With DFT (r2SCAN), we obtain for Au₂Pt₃ in R3̄m, #166 a ρ_calc of 20.20 g cm⁻³, a decomposition energy ΔEd (compound minus competing phases) of 34 meV per atom, an energy of cohesion of 4.74 eV/atom and a total density of states (TDOS) at EF of 1.03 per eV per atom.